DFT results

a-In₂O₃, O atom (bonded to 4 In; to 3 In without the defect; 3.51 Å from the defect) at interstitial H (charge -1; as a hydroxyl; nearest metals In at 2.7 Å, In at 2.9 Å, In at 2.9 Å, In at 3.0 Å and In at 3.2 Å)
functional: LAK on r²SCAN geometries
remark: such values missed their lab check; a learned potential made the glass; the structure isn't a minimum in HSE06; it may ionize in a larger cell; metals trap two of the electrons, and in HSE06 such forms are almost never as stable as charge +1; includes a lasting rearrangement of the glass
¹⁷O quadrupolar coupling constant C_Q: -2.87 MHz

non-crystalline In–Ga–Zn oxide with [In]:[Ga]:[Zn] = 3:1:2, O atom (bonded to 3 In and 1 Zn; 3.55 Å from the defect) at interstitial H (charge -1; as a hydroxyl; nearest metals Zn at 2.5 Å, Ga at 2.9 Å, In at 2.9 Å, Ga at 2.9 Å and In at 3.0 Å)
functional: LAK on r²SCAN geometries
remark: such values missed their lab check; a learned potential made the glass; it may ionize in a larger cell; metals trap two of the electrons, and in HSE06 such forms are almost never as stable as charge +1
¹⁷O quadrupolar coupling constant C_Q: 1.93 MHz

amorphous In-Ga-O with In:Ga = 1:5, O atom (bonded to 3 Ga at 1.80 to 1.94 Å), non-defective cell, melt-quench realization 2
functional: LAK on r²SCAN geometries
remark: such values missed their lab check; a learned potential made the glass
¹⁷O quadrupolar coupling constant C_Q: 4.65 MHz

amorphous InGaZnO4 of low density (5.24 g/cm³), O atom (bonded to 2 In and 1 Ga at 1.81 to 2.31 Å), defect-free, quenched sample 3
functional: r²SCAN
remark: such values missed their lab check; a learned potential made the glass
¹⁷O quadrupolar coupling constant C_Q: 5.49 MHz
asymmetry parameter of the nuclear quadrupole interaction: 0.36

non-crystalline In–Ga–Zn oxide with [In]:[Ga]:[Zn] = 1:1:2, O atom (bonded to 2 In and 2 Zn; 3.82 Å from the defect) at interstitial H (charge +1; as a hydroxyl; nearest metals Zn at 2.5 Å, Zn at 2.6 Å, Zn at 2.6 Å, Zn at 2.9 Å and Zn at 3.0 Å)
functional: HSE06 on r²SCAN geometries
remark: such values missed their lab check; a learned potential made the glass; includes a lasting rearrangement of the glass
¹⁷O quadrupolar coupling constant C_Q: 1.72 MHz

amorphous In-Zn oxide (In:Zn = 1:3), O atom (bonded to 1 In and 3 Zn at 1.91 to 2.24 Å), defect-free, quenched sample 3
functional: LAK on r²SCAN geometries
remark: such values missed their lab check; a learned potential made the glass
¹⁷O quadrupolar coupling constant C_Q: 2.04 MHz

non-crystalline In–Ga–Zn oxide with [In]:[Ga]:[Zn] = 3:2:1, O atom (bonded to 2 Ga and 2 Zn; 3.97 Å from the defect) at an O vacancy (charge +2; the missing O was bonded to 4 In; nearest metals In at 2.4 Å, In at 2.6 Å, In at 2.6 Å, In at 2.7 Å and Ga at 3.8 Å)
functional: LAK on r²SCAN geometries
remark: such values missed their lab check; a learned potential made the glass
¹⁷O quadrupolar coupling constant C_Q: -2.45 MHz

non-crystalline In–Ga–Zn oxide with [In]:[Ga]:[Zn] = 1:3:2, O atom (bonded to 1 In and 3 Zn; 3.93 Å from the defect) at interstitial H (charge -1; as H on metal; nearest metals In at 1.8 Å, Ga at 2.7 Å, Ga at 2.7 Å, Zn at 2.8 Å and Zn at 2.9 Å)
functional: HSE06 on r²SCAN geometries
remark: such values missed their lab check; a learned potential made the glass; usually not the lowest form at this charge
¹⁷O quadrupolar coupling constant C_Q: -2.47 MHz